Calculated properties

MnAu4Ag (P4/mmm), (110) surface, 9.5 Å film; DFT-PBEsol (remark: not the ground state); E_surf: 1.08 J m-2